First-principles data

* Cd2Zn2Se3Te (R3m), Cu_Cd (site 1 of 2), 1/8 substitution: r2SCAN energy of substitution 1.59 eV
* η-Ti3N2: r2SCAN electronic density of states near the Fermi level (within about 0.4 eV) 0.470 states/eV per atom